Calculated properties

PET-OMAD-S (machine-learned potential) predicts that Cu₂CdIn₂Se₃S₂ (space group Cm) has a bulk modulus of 62 GPa.